When BCl3 adsorbed on hydroxylated monoclinic ZrO2(-111), with 4.5 bridging OH per nm² (coverage 0.75 per nm², intact) is calculated with ωB97M-V//r2SCAN+rVV10 (remark: not checked against measurements; a bond of the surface opens), the adsorption energy, defined as E(adsorbate/surface) − E(surface) − E(free adsorbate) is -2.80 eV.
We ran rev-vdW-DF2//r2SCAN+rVV10 on Sn(NMe2)4 adsorbed on chlorinated rutile TiO2(110), with 2.6 terminal Cl and 2.6 bridging Cl per nm² (molecular adsorption, coverage 0.87 nm⁻²) (remark: not checked against measurements; the gap nearly closes, so it's sensitive to the cell and method; depends on the slab's thickness; a bond of the surface opens) and found that its adsorption energy, defined as E(adsorbate/surface) − E(surface) − E(free adsorbate) is -1.11 eV.
When Si(nPr)Cl3 adsorbed on amorphous SiO2 with 4.1 Si-CH3 per nm² (molecular adsorption, coverage 0.69 nm⁻²) is calculated with ωB97M-V//r2SCAN+rVV10 (remark: not checked against measurements; one small patch, and a learned potential made the glass), the adsorption energy, defined as E(adsorbate/surface) − E(surface) − E(free adsorbate) is -0.67 eV.
When amorphous Al2O3 with 7.2 F per nm², with adsorbed N2O (molecular adsorption, coverage 0.90 nm⁻²) is calculated with RPBE-D3//r2SCAN+rVV10 (remark: not checked against measurements; one small patch, and a learned potential made the glass; the surface is metastable, as it has a lower form), the adsorption energy, defined as E(adsorbate/surface) − E(surface) − E(free adsorbate) is -0.38 eV.
When EtCOOH adsorbed on bare cubic TaN(100), distorted (molecular adsorption, coverage 0.65 nm⁻²) is calculated with r2SCAN+rVV10 (remark: this method missed its lab check; the thin slab distorts; the surface is metastable, as it has a lower form; at best metastable, as a reacted form is lower in r2SCAN+rVV10), the adsorption energy, defined as E(adsorbate/surface) − E(surface) − E(free adsorbate) is -2.15 eV.
We ran HSE06-D3//r2SCAN+rVV10 on adsorbed F on the (2×1)-reconstructed Ge(100) surface with each dimer atom capped by one H (0.78 adsorbates per nm²) (remark: not checked against measurements; a bond of the surface opens) and found that its adsorption energy, defined as E(adsorbate/surface) − E(surface) − E(free adsorbate) is -2.98 eV and its adsorption energy relative to ½ F2 is -2.20 eV.
When NH2 adsorbed on bare Cu2O(111) (coverage 0.81 per nm², intact) is calculated with rev-vdW-DF2//r2SCAN+rVV10 (remark: not checked against measurements; distant slab atoms move, so it may depend on the cell's size; the surface is metastable, as it has a lower form), the adsorption energy, defined as E(adsorbate/surface) − E(surface) − E(free adsorbate) is -2.78 eV.
We ran r2SCAN+rVV10 on the CO2 adsorption complex on Si0.5Ge0.5(100)-(2x1) at an chlorine coverage of one atom per dimer atom (molecular adsorption, coverage 0.82 nm⁻²) (remark: not checked against measurements; one random arrangement of the alloy) and found that its adsorption energy, defined as E(adsorbate/surface) − E(surface) − E(free adsorbate) is -0.15 eV.